Cu2Ga2Se3Te (C2) / r2SCAN / energy of formation -0.50 eV per atom
AgSe2Y (P-3m1) / r2SCAN / energy of formation -1.42 eV per atom
CsLi2RbS4Sn2 (Cm) / MACE-MPA-0 (machine-learned potential) / energy of formation -0.97 eV per atom
Ag4SSeTe4Ti2 (Cm) / HSE06 / energy of formation -0.51 eV per atom
MgSeTeZn (Cc) / HSE06 / energy of formation -0.97 eV per atom
BaCdO2 (P3_121) / LDA (remark: doubtful: it includes the strain energy of another functional's geometry) / energy of formation -2.07 eV per atom
AuCsSe (Cmcm) / HSE06 / energy of formation -0.87 eV per atom
Hf2Ti3Mn (R-3m) / SCAN / energy of formation 0.00 eV per atom
Au3B2 (R-3c) / HSE06 (remark: doubtful: it includes the strain energy of another functional's geometry) / energy of formation 0.60 eV per atom
Au3Cu3Ga2 (Fmmm) / PBEsol+D3(BJ) (remark: doubtful: it includes the strain energy of another functional's geometry) / energy of formation -0.10 eV per atom
RuPtNiSi3 (R3m) / PBEsol / energy of formation -0.33 eV per atom
Hf4S7Te (Pm) / r2SCAN+D3(BJ) / energy of formation -1.77 eV per atom
La2AsO2 (I4/mmm) / WC / energy of formation -2.76 eV per atom
TaTi2C2N (P3m1) / PBEsol / energy of formation -1.13 eV per atom
NiAgCu3 (Imm2) / MS1 (remark: doubtful: it includes the strain energy of another functional's geometry) / energy of formation 0.11 eV per atom
Cu2GaAlSe4 (I-42m) / PBEsol / energy of formation -0.52 eV per atom
Al3GaGe4Mn4 (I4mm) / r2SCAN / energy of formation -0.18 eV per atom
CuNiSn4 (R-3m) / AM05 / energy of formation -0.12 eV per atom
SrAuSi3 (I4mm) / PBEsol / energy of formation -0.45 eV per atom
LuAuF6 (R-3) / WC (remark: doubtful: it relaxed to a cell whose proportions differ from the given one's by over 8%) / energy of formation -2.32 eV per atom
VP (Cmcm) / rev-vdW-DF2 (remark: doubtful: it includes the strain energy of another functional's geometry) / energy of formation -0.66 eV per atom [experimental value: VP (P63/mmc): formation enthalpy -255.2 kJ/mol (298 K, relative to red phosphorus)]
B2In2PSb3 (P3m1) / r2SCAN / energy of formation 0.22 eV per atom
BaBr6KRbSr (R3) / PET-OMAD-S+D3(BJ) (machine-learned potential) / energy of formation -2.22 eV per atom
GaAl3N2Sb2 (P3m1) / PET-OMat-S (machine-learned potential) / energy of formation -0.25 eV per atom
Ba2ZrTiSe6 (Fm-3m) / rSCAN (remark: doubtful: it includes the strain energy of another functional's geometry) / energy of formation -1.75 eV per atom
AsB6P3Sb2 (P1) / PBEsol+D3 (remark: doubtful: it includes the strain energy of another functional's geometry) / energy of formation -0.06 eV per atom
Ga3Sr (R-3m) / vdW-DF-cx / energy of formation -0.42 eV per atom
C4Hf3NbTa4 (P1) / r2SCAN / energy of formation -0.72 eV per atom
Pt4Ge4Te3S (R3) / PET-MAD-S 1.6 (machine-learned potential) / energy of formation -0.51 eV per atom
AgAs2In3Se2 (P-4m2) / MS0 / energy of formation -0.33 eV per atom
Ag2V3 (I4/mmm) / HSE06 / energy of formation 0.17 eV per atom
InN4Sc2Y (R3m) / MACE-MPA-0+D3(BJ) (machine-learned potential) / energy of formation -1.46 eV per atom